Hg5Se2Te3 (R3m), +1.5% uniaxial strain along [1-100] / r2SCAN meta-GGA (remark: without LO-TO splitting) / top zone-centre optical mode 165 cm^-1
Ga₄Al₃P₃Sb₄ (R3m) / r2SCAN meta-GGA / mean atomic volume 25.2 Å³ per atom
L12 AuNi₃ / HISS / lowest optical phonon frequency at Γ (imaginary shown as negative) 153.7 cm^-1
BaSiN₂ (I-42d), biaxially strained by +2.4% in the (110) plane / DFT (PBEsol) / ε_s 30.3
As₄S₇ (P-1) / rVV10 / calculated energy gap 0.36 eV
AlScN₂ (C2/m) / SevenNet-0 (machine-learned potential) / lowest optical phonon frequency at Γ (imaginary shown as negative) 79.37 cm^-1
V₂Pt₃Zn (P4/mmm) / DFT-LDA / elastic constant C33 386.7 GPa / elastic constant C44 144.6 GPa / Poisson's ratio from the Hill-averaged bulk and shear moduli 0.289 / longitudinal wave velocity of the polycrystalline aggregate 5.335 km/s / isotropic aggregate V_S 2.904 km/s / θ_D from elastic constants 404.6 K
LiIrTe₂ (P-3m1) / DFT-LDA / elastic constant C44 42.11 GPa / Poisson's ratio from the Hill-averaged bulk and shear moduli 0.225 / longitudinal wave velocity of the polycrystalline aggregate 3.538 km/s / isotropic aggregate V_S 2.107 km/s / θ_D from elastic constants 254.5 K
Rb₂SeI₄ (I4/mmm), cell parameters taken from K₂SeI₄ / DFT (PBEsol) / lowest optical phonon frequency at Γ (imaginary shown as negative) 19.14 cm^-1 / mean electronic dielectric constant ε_∞ 4.691 / long-wavelength index of refraction (isotropic average) 2.166
Si₃CGe₂ (I-4m2), -1.2% uniaxial deformation along [110] / r2SCAN+rVV10 / near-Fermi-level density of states (DOS, window half-width ≈ 0.2 eV) 0.045 states/eV per atom / strain energy E_s 1.166 meV/atom / tension-positive uniaxial stress -1.802 GPa
NaLiAgSb (F-43m) / PET-MAD-S 1.6 (machine-learned potential) / lowest optical phonon frequency at Γ (imaginary shown as negative) 88.71 cm^-1
Li2MgGeTe4 (I-4), +1% biaxial strain in the (001) plane / DFT (PBEsol) / mean atomic volume 30.9 Å³ per atom